At the RPBE level, the tetragonal erbium palladium telluride Er5Pd2Te(001) surface (I4/mcm, No. 140) shows an adsorption energy of H by RPBE of -0.62 eV.
At the RPBE level, the rhombohedral palladium sulfide Pd3S2(10-11) surface (R32, No. 155) shows an adsorption energy of H by RPBE of 0.20 eV.